Calculated properties

| Formula | Space group | Theory | Result |
|---|---|---|---|
| InBi₂O₄F | C2/m, No. 12 | r2SCAN meta-GGA | conduction-band density-of-states effective mass 0.89 m_0; N_C (300 K) 2.1e+19 cm⁻³; E_CB2 − E_CB1 0.94 eV; effective mass of holes 1.7 m_0; m*_DOS,h 3.0 m_0; valence band effective density of states N_v at 300 K 1.3e+20 cm⁻³ |
| Mn₅Li₇O₁₂ | P1̄, No. 2 | r2SCAN+U | conduction-band density-of-states effective mass 14 m_0; N_C (300 K) 1.3e+21 cm⁻³; splitting between the lowest CB and the next like-spin CB 0.12 eV; effective mass of holes 5.2 m_0; m*_DOS,h 10 m_0; valence band effective density of states N_v at 300 K 8.1e+20 cm⁻³ |
| C26H26N2S4 | P1 | r2SCAN+rVV10 | conduction-band density-of-states effective mass 1.9 m_0; N_C (300 K) 6.6e+19 cm⁻³; E_CB2 − E_CB1 0.97 eV; effective mass of holes 1.9 m_0; m*_DOS,h 2.7 m_0; valence band effective density of states N_v at 300 K 1.1e+20 cm⁻³ |
| Zn₄CdO₅ | I4̄m2, No. 119 | r2SCAN meta-GGA | conduction-band density-of-states effective mass 0.15 m_0; N_C (300 K) 1.5e+18 cm⁻³; E_CB2 − E_CB1 2.08 eV; effective mass of holes 1.9 m_0; m*_DOS,h 3.7 m_0; valence band effective density of states N_v at 300 K 1.8e+20 cm⁻³ |
| alpha-VAg₃O₄ | - | r2SCAN meta-GGA | conduction-band density-of-states effective mass 2.6 m_0; N_C (300 K) 1.1e+20 cm⁻³; E_CB2 − E_CB1 0.71 eV; effective mass of holes 1.4 m_0; m*_DOS,h 2.6 m_0; valence band effective density of states N_v at 300 K 1e+20 cm⁻³ |
| thortveitite-type Mg2As2O7 | C2/m | r2SCAN meta-GGA | conduction-band density-of-states effective mass 0.42 m_0; N_C (300 K) 6.9e+18 cm⁻³; E_CB2 − E_CB1 3.40 eV; effective mass of holes 2.3 m_0; m*_DOS,h 3.2 m_0; valence band effective density of states N_v at 300 K 1.4e+20 cm⁻³ |
| AgK₄At₃ | Cmmm, No. 65 | r2SCAN+rVV10 | conduction-band density-of-states effective mass 0.63 m_0; N_C (300 K) 1.3e+19 cm⁻³; E_CB2 − E_CB1 0.90 eV; effective mass of holes 1.8 m_0; m*_DOS,h 2.8 m_0; valence band effective density of states N_v at 300 K 1.2e+20 cm⁻³ |
| Rh₄Mn₃LaO₁₂ | Im3̄, No. 204 | r2SCAN+U | conduction-band density-of-states effective mass 3.7 m_0; N_C (300 K) 1.8e+20 cm⁻³; splitting between the lowest CB and the next like-spin CB 0.02 eV; effective mass of holes 3.0 m_0; m*_DOS,h 14 m_0; valence band effective density of states N_v at 300 K 1.3e+21 cm⁻³ |
| KGeH3 | P21/m | r2SCAN meta-GGA | conduction-band density-of-states effective mass 0.72 m_0; N_C (300 K) 1.5e+19 cm⁻³; E_CB2 − E_CB1 0.61 eV; effective mass of holes 1.3 m_0; m*_DOS,h 1.5 m_0; valence band effective density of states N_v at 300 K 4.4e+19 cm⁻³ |
| NH₄NO₃ phase II | - | r2SCAN+rVV10 | conduction-band density-of-states effective mass 3.6 m_0; N_C (300 K) 1.7e+20 cm⁻³; E_CB2 − E_CB1 0.00 eV; effective mass of holes 6.3 m_0; m*_DOS,h 15 m_0; valence band effective density of states N_v at 300 K 1.4e+21 cm⁻³ |
| C3H4ON2S | P-1 | r2SCAN+rVV10 | conduction-band density-of-states effective mass 3.1 m_0; N_C (300 K) 1.4e+20 cm⁻³; E_CB2 − E_CB1 0.31 eV; effective mass of holes 3.4 m_0; m*_DOS,h 4.3 m_0; valence band effective density of states N_v at 300 K 2.3e+20 cm⁻³ |
| Pt₃CuNa₄O₈ | C2/m, No. 12 | r2SCAN meta-GGA | conduction-band density-of-states effective mass 17 m_0; N_C (300 K) 1.8e+21 cm⁻³; splitting between the lowest CB and the next like-spin CB 0.87 eV; effective mass of holes 4.3 m_0; m*_DOS,h 5.1 m_0; valence band effective density of states N_v at 300 K 2.9e+20 cm⁻³ |